Calculated properties

A neutral interstitial N atom in Al3 Pt1 Ru2 in Cmmm (supercell size: 24 atoms) was studied in r2SCAN, where its largest displacement magnitude among host-lattice atoms equals 0.290 angstrom.